[LDA] Cd₃Hg₃Be₂Zn₄S₁₂ in Cm (remark: doubtful: it includes the strain energy of another functional's geometry): ΔH_mix relative to CdHgZn₂S₄ (P3m1) and CdHgBe₂S₄ (P3m1) = -3.125 meV/atom